Calculated properties

According to optB88-vdW, the TiSi2-type titanium digermanide(001) surface (8.7 Å slab) has an electronic density of states near the Fermi level (within about 0.2 eV) of 0.923 states/eV per atom.
At the PBEsol level, the (11-20) surface of NiAl in R-3m (4.1 Å film) shows an electronic density of states near the Fermi level (within about 0.2 eV) of 0.908 states/eV per atom.
According to PBE, the B19 IrW(001) surface in Pmma, #51 (4.9 Å slab) has an electronic density of states near the Fermi level (within about 0.2 eV) of 0.960 states/eV per atom.
According to optB88-vdW, the Pb3Mg(11-20) surface in P-6m2, #187 (5.3 Å slab) (remark: doubtful) has an electronic density of states near the Fermi level (within about 0.2 eV) of 0.493 states/eV per atom.
At the PW91 level, theta-CuAl2 shows an electronic density of states near the Fermi level (within about 0.2 eV) of 0.334 states/eV per atom.
At the PBEsol level, ZnNiCaP2 in I-4m2, #119 shows an electronic density of states near the Fermi level (within about 0.2 eV) of 0.453 states/eV per atom.
At the PBE level, the TiHf2CN2(010) surface in Imm2, #44 (4.5 Å slab) shows an electronic density of states near the Fermi level (within about 0.2 eV) of 0.473 states/eV per atom.
According to RPBE, the Ni2GeSi(100) surface in P21, #4 (9.1 Å slab) has an electronic density of states near the Fermi level (within about 0.2 eV) of 0.358 states/eV per atom.
At the PBEsol level, the PdTeSe(11-20) surface in P3m1, #156 (9.8 Å slab) shows an electronic density of states near the Fermi level (within about 0.2 eV) of 0.336 states/eV per atom.
At the LDA (VWN) level, the L12 Zn3Ti(111) surface in Pm-3m, #221 (6.7 Å slab) shows an electronic density of states near the Fermi level (within about 0.2 eV) of 0.909 states/eV per atom.
At the PBEsol level, ω-zirconium in P6/mmm, #191 shows an electronic density of states near the Fermi level (within about 0.2 eV) of 1.007 states/eV per atom and an average Fermi velocity of 3.366 10⁵ m/s.
At the revPBE level, AlInPSb in R3m, #160 shows an electronic density of states near the Fermi level (within about 0.2 eV) of 0.063 states/eV per atom.
According to LDA, a (111)-oriented slab of cobalt disilicide (CoSi2) (thickness ~12 Å, Ta replacing the outermost Si atoms) has an electronic density of states near the Fermi level (within about 0.2 eV) of 0.345 states/eV per atom.
According to r²SCAN+rVV10, the L12 Fe3Al(111) surface (8.3 Å slab) has an electronic density of states near the Fermi level (within about 0.2 eV) of 0.683 states/eV per atom, a spin polarization P close to the Fermi level of -66.93 % and a largest on-site spin moment of 2.714 μ_B.
According to WC, the Ti3CN2(001) surface in Immm, #71 (4.5 Å slab) has an electronic density of states near the Fermi level (within about 0.2 eV) of 0.321 states/eV per atom.
At the PBEsol level, the ZrCu2P2(0001) surface in P-3m1, #164 (6.1 Å slab) shows an electronic density of states near the Fermi level (within about 0.2 eV) of 0.197 states/eV per atom.